Simulation summary

formula; space group; method; result
PaTiBr6; C2/m; HSE; "sizes of the largest moments within atomic spheres (Ti) 1.57 μB; sizes of the largest moments within atomic spheres (Pa) 0.99 μB"
NiBa2TeO6; R-3m; HSE; sizes of the largest moments within atomic spheres (Ni) 1.70 μB
Na2ZnCoF7; Imma; HSE; "sizes of the largest moments within atomic spheres (Co) 3.23 μB; sizes of the largest moments within atomic spheres (F) 0.11 μB"
RhHg2Na3O6; C2/m; HSE; "sizes of the largest moments within atomic spheres (Rh) 0.99 μB; sizes of the largest moments within atomic spheres (O) 0.12 μB"
RuCoSrO6; P312; HSE; sizes of the largest moments within atomic spheres (Ru) 0.60 μB
CoLi6Cl8; Fm-3m; HSE; sizes of the largest moments within atomic spheres (Co) 2.69 μB
Co2P3O10; P21/m; HSE; "sizes of the largest moments within atomic spheres (Co) 2.90 μB; sizes of the largest moments within atomic spheres (O) 0.10 μB"
Cr4Cu3SrO12; Im-3; HSE; "sizes of the largest moments within atomic spheres (Cr) 2.27 μB; sizes of the largest moments within atomic spheres (O) 0.11 μB"
La2CoPdO6; R-3; HSE; sizes of the largest moments within atomic spheres (Co) 2.53 μB
Ti8K3O17; Cm; HSE; sizes of the largest moments within atomic spheres (Ti) 0.59 μB
C16H20Cl2CuN4O10; P-1; HSE; sizes of the largest moments within atomic spheres (Cu) 0.73 μB
Ca2BiZnO5; Cmc21; HSE; "sizes of the largest moments within atomic spheres (O) 0.29 μB; sizes of the largest moments within atomic spheres (Bi) 0.10 μB"
YbPdC2O6; P-1; HSE; "sizes of the largest moments within atomic spheres (Yb) 0.96 μB; sizes of the largest moments within atomic spheres (Pd) 0.74 μB"
VMnNaO4; Cmcm; HSE; sizes of the largest moments within atomic spheres (Mn) 4.17 μB
Ni3TeSe; P21/m; HSE; "sizes of the largest moments within atomic spheres (Ni) 0.83 μB; sizes of the largest moments within atomic spheres (Se) 0.11 μB"
Co2O(CO3)2; C2; HSE; "sizes of the largest moments within atomic spheres (Co) 2.83 μB; sizes of the largest moments within atomic spheres (O) 0.10 μB"
CoCaF6; R-3; HSE; sizes of the largest moments within atomic spheres (Co) 0.92 μB
Ni3ZnB4O10; P1; HSE; sizes of the largest moments within atomic spheres (Ni) 1.73 μB
C12H10Cl2CuN2O5; P-1; HSE; sizes of the largest moments within atomic spheres (Cu) 0.68 μB
Zn2Cr5P6O24; P-1; HSE; sizes of the largest moments within atomic spheres (Cr) 3.14 μB
V4NaO8; Cm; HSE; sizes of the largest moments within atomic spheres (V) 1.45 μB
RuCoF5; C2/c; HSE; "sizes of the largest moments within atomic spheres (Co) 2.62 μB; sizes of the largest moments within atomic spheres (Ru) 0.66 μB"
Fe10O9F11; Pm; HSE; "sizes of the largest moments within atomic spheres (Fe) 3.95 μB; sizes of the largest moments within atomic spheres (O) 0.33 μB"
Hf3Cd3AgF20; P63/m; HSE; sizes of the largest moments within atomic spheres (Ag) 0.60 μB
NiOBr; P4/nmm; HSE; "sizes of the largest moments within atomic spheres (Ni) 1.62 μB; sizes of the largest moments within atomic spheres (O) 0.12 μB"
IrAg2F8; C2/m; HSE; "sizes of the largest moments within atomic spheres (Ir) 0.84 μB; sizes of the largest moments within atomic spheres (Ag) 0.42 μB; sizes of the largest moments within atomic spheres (F) 0.19 μB"
MoCe2LaN5; I4/mcm; HSE; sizes of the largest moments within atomic spheres (Ce) 0.84 μB
NaAc3Co2O9; P321; HSE; sizes of the largest moments within atomic spheres (Co) 1.04 μB
MoPbBr6; C2/m; HSE; sizes of the largest moments within atomic spheres (Mo) 1.85 μB
UAlBa2O6; Fm-3m; HSE; sizes of the largest moments within atomic spheres (U) 0.88 μB
ZnCuNa2F6; P21/c; HSE; sizes of the largest moments within atomic spheres (Cu) 0.83 μB
VZrCa2O6; P21/c; HSE; sizes of the largest moments within atomic spheres (V) 0.79 μB